{"compound": "Sr4AuGa", "space_group": "P4/mmm", "method": "r²SCAN+rVV10", "nearest-neighbour bond length d(Sr–Au) [Å]": 3.28, "nearest-neighbour bond length d(Sr–Ga) [Å]": 3.32}
{"compound": "Y2Rh5Ga2Sb", "space_group": "P4/mbm", "method": "DFT-r2SCAN", "nearest-neighbour bond length d(Rh–Ga) [Å]": 2.46, "nearest-neighbour bond length d(Y–Ga) [Å]": 2.79, "nearest-neighbour bond length d(Rh–Sb) [Å]": 2.80}
{"compound": "Na4AcO4", "space_group": "C2/m", "method": "DFT-HSE06", "theoretical energy band gap [eV]": 0.53}
{"compound": "Cs2Rb2P2O7", "space_group": "C2/m", "method": "DFT-HSE06", "theoretical smallest valence-to-conduction band separation at the same k-point [eV]": 6.32, "theoretical band gap in the presence of spin-orbit coupling [eV]": 6.32}
{"compound": "Rb2AsO3F", "space_group": "Pnma", "method": "DFT-r2SCAN", "energy above the ground-state hull [meV per atom]": 0.0, "crystal binding energy relative to isolated atoms [eV atom⁻¹]": 3.98, "volumetric mass density [g cm⁻³]": 3.76}
{"compound": "SrNi4P3", "space_group": "P4/mmm", "method": "DFT-r2SCAN", "Re εr at 633 nm wavelength": -7.8, "ε2 at 633 nm": 11}
{"compound": "Y8S7", "space_group": "Fm-3m", "method": "DFT-r2SCAN", "C11 [GPa]": 205, "C12 [GPa]": 33.3, "C44 [GPa]": 29.0}
{"compound": "Cs2NpI5Br", "space_group": "I4mm", "method": "r²SCAN+rVV10 shifted to the HSE06 gap", "theoretical optical absorption onset relative to Eg [eV]": 0.09, "direct absorption onset at α = 10 μm⁻¹ [eV]": 3.01, "direct absorption coefficient at 589 nm [per μm]": 0.00, "limiting efficiency of a 0.5-micrometre-thick solar cell based on the direct absorption spectrum [%]": 16.0}
{"compound": "Tl4UO2(CO3)3", "space_group": "C2/c", "method": "DFT-r2SCAN", "energy above the ground-state hull [meV per atom]": 0.0, "crystal binding energy relative to isolated atoms [eV atom⁻¹]": 5.30, "volumetric mass density [g cm⁻³]": 6.63, "formation energy per atom including spin-orbit coupling [eV atom⁻¹]": -1.698}
{"compound": "C14H10CdN2O5", "space_group": "P2/c", "method": "r²SCAN+rVV10", "electron DOS effective mass [mₑ]": 5.7, "effective density of states in the conduction band at 300 K [cm⁻³]": 3.4e+20, "energy separation to the next conduction band [eV]": 0.00, "hole eff. mass [mₑ]": 45, "valence-band density-of-states effective mass [mₑ]": 18, "effective density of states for holes at T = 300 K [cm⁻³]": 1.9e+21}
{"compound": "C12H8O2S", "space_group": "P21", "method": "r²SCAN+rVV10", "average atomic basin volume of carbon from Bader analysis [Å^3]": 10.5, "average atomic basin volume of hydrogen from Bader analysis [Å^3]": 6.2, "average atomic basin volume of oxygen from Bader analysis [Å^3]": 16.9, "average atomic basin volume of sulfur from Bader analysis [Å^3]": 26.2}
{"compound": "RaUSi2O8", "space_group": "Cmcm", "method": "DFT-r2SCAN", "6d-projected electron count per U site in the occupied bands": 1.7, "occupied U 6d band center relative to the valence band maximum [eV]": -3.09, "5f-projected electron count per U site in the occupied bands": 2.6, "occupied U 5f band center relative to the valence band maximum [eV]": -1.48, "3p-projected electron count per Si site in the occupied bands": 0.9, "occupied Si 3p band center relative to the valence band maximum [eV]": -4.34}